formula  symmetry  system  method  remark  result
AgZn₅  Cmmm, no. 65  -2.25% uniaxial strain along [010]  MS0  -  D(E) averaged from about 0.2 eV below to about 0.2 eV above EF 0.295 states/eV per atom
UPAs  P4/nmm, no. 129  -  PBEsol  -  D(E) averaged from about 0.2 eV below to about 0.2 eV above EF 1.500 states/eV per atom; near-EF spin polarization 68.93 %; largest local spin magnetic moment μ_spin 1.145 μ_B
TaNi₂Pd  Pmmn, no. 59  -  PBEsol  -  D(E) averaged from about 0.2 eV below to about 0.2 eV above EF 0.603 states/eV per atom
PbGe₃Se₆  Pm, no. 6  +6.75% shear strain between [100] and [010]  rev-vdW-DF2  doubtful: it relaxed to a cell whose proportions differ from the given one's by over 8%  D(E) averaged from about 0.2 eV below to about 0.2 eV above EF 0.404 states/eV per atom; E(ε) − E(0) 6.180 meV atom⁻¹; τ_shear 1.312 GPa